r2SCAN run on SrCu2SiP [I4mm] finished: permittivity at 633 nm (ε1) = 4.6, permittivity at 633 nm (ε2) = 15
r²SCAN shifted to the HSE06 gap run on monoclinic sodium uranium titanium nitride Na4U3TiN8 [C2] finished: refractive index at 589 nm (perpendicular to the ab plane) = 2.27, refractive index at 589 nm (along b) = 2.93, refractive index at 589 nm (along a) = 3.17
r2SCAN run on hexagonal NbPdSn intermetallic [P63/mmc] finished: field gradient Vzz (Nb) = -17.1 ×10²¹ V/m², field gradient's asymmetry (Nb) = 0.00, quadrupole coupling size (Nb) = 132 MHz, highest NQR line (Nb) = 22.0 MHz, field gradient Vzz (Pd) = -3.43 ×10²¹ V/m², field gradient's asymmetry (Pd) = 0.00
r2SCAN run on tetragonal radium osmium oxide Ra3OsO7 [P4/mbm] finished: energy above hull = 9 meV/atom, cohesive energy = 5.09 eV/atom, density = 8.72 g/cm³, formation energy with spin-orbit coupling = -2.149 eV/atom
r2SCAN run on TiNbWIr [F-43m] finished: permittivity at 633 nm (ε1) = -10, permittivity at 633 nm (ε2) = 46
r2SCAN run on CaScNi2As2 [P63/mmc] finished: nearest neighbours (Ni–As) = 2.38 Å, nearest neighbours (Sc–Ni) = 2.69 Å, nearest neighbours (Ca–As) = 3.07 Å
r2SCAN run on Ba2HgZnO2Se2 [P3m1] finished: mean Bader charge (Ba) = 1.52 e, mean Bader charge (Hg) = 0.50 e, mean Bader charge (Zn) = 0.93 e, mean Bader charge (O) = -1.33 e, mean Bader charge (Se) = -0.91 e
r2SCAN run on Sc3Cu2In [P4/mmm] finished: shear modulus = 41.7 GPa, Young's modulus = 108 GPa, Poisson ratio = 0.29, density = 5.56 g/cm³, hydrostatic bulk modulus = 87.2 GPa, universal anisotropy index = 1.2
r2SCAN run on IrGe2 [C2/m] finished: colour CIELAB (L*) = 74, colour CIELAB (a*) = 0.00, colour CIELAB (b*) = -2, colour CIELAB (C*) = 2
r2SCAN run on La3CuZn2 [P4/mmm] finished: elastic constant (C11) = 76.4 GPa, elastic constant (C12) = 41.2 GPa, elastic constant (C13) = 38.6 GPa, elastic constant (C33) = 74.4 GPa, elastic constant (C44) = 28.6 GPa, elastic constant (C66) = 33.1 GPa
r2SCAN run on monoclinic thulium rhenium oxide Tm5Re2O12 [C2/m] finished: sizes of spin moments without 4f moments (with spin-orbit coupling, Re) = 0.23 μB, net spin moment without 4f moments (with spin-orbit coupling) = 0.96 μB per formula unit
r2SCAN run on orthorhombic La2PtAu3 intermetallic [Pmm2] finished: states at the Fermi level = 0.59 per eV per atom
r2SCAN run on cubic Mg2IrPd intermetallic [Fm-3m] finished: mean Bader charge (Mg) = 1.60 e, mean Bader charge (Ir) = -2.02 e, mean Bader charge (Pd) = -1.18 e
r2SCAN run on rhombohedral NiCu6 intermetallic [R-3m] finished: states at the Fermi level = 0.36 per eV per atom
r2SCAN run on triclinic Fe2Al13 intermetallic [P-1] finished: elastic constant (C11) = 185 GPa, elastic constant (C12) = 56.2 GPa, elastic constant (C13) = 65.6 GPa, elastic constant (C22) = 170 GPa, elastic constant (C23) = 73.0 GPa, elastic constant (C33) = 156 GPa
r2SCAN run on tetragonal Nb2CuZn intermetallic [P4/mmm] finished: mean interband ε2 from 800 to 2500 nm = 29
r2SCAN run on tetragonal La2Ag3ZnSn4 intermetallic [P-4m2] finished: permittivity at 633 nm (ε1) = 0.63, permittivity at 633 nm (ε2) = 23
r²SCAN+U run on orthorhombic CeGaO3 (cerium gallate) [Pnma] finished: elastic constant (C44) = 89.3 GPa, elastic constant (C55) = 74.0 GPa, elastic constant (C66) = 104 GPa
r2SCAN run on orthorhombic hafnium nickel phosphide Hf3Ni4P4 [Immm] finished: mean interband ε2 from 800 to 2500 nm = 35
r2SCAN run on cubic scandium zirconium nitride ScZr6N8 [Fm-3m] finished: shear modulus = 169 GPa, Young's modulus = 411 GPa, Poisson ratio = 0.21, density = 6.25 g/cm³, hydrostatic bulk modulus = 239 GPa, universal anisotropy index = 0.07
r2SCAN run on hexagonal calcium palladium zinc phosphide Ca2PdZn2P3 [P63/mmc] finished: mean Bader basin volume (Ca) = 13.5 Å³, mean Bader basin volume (Pd) = 21.6 Å³, mean Bader basin volume (Zn) = 14.2 Å³, mean Bader basin volume (P) = 26.1 Å³
r²SCAN+rVV10 shifted to the HSE06 gap run on orthorhombic Br2LuS2Sc [Pmm2] finished: refractive index at 589 nm (along a) = 2.33, refractive index at 589 nm (along b) = 2.40, refractive index at 589 nm (along c) = 2.20
r2SCAN run on monoclinic La2PdCu2 intermetallic [C2/m] finished: reflectance (450 nm) = 42 %, reflectance (550 nm) = 47 %, reflectance (633 nm) = 58 %, reflectance (650 nm) = 61 %
r2SCAN run on orthorhombic Mg8Ag2In intermetallic [Imm2] finished: formation energy = -0.10 eV/atom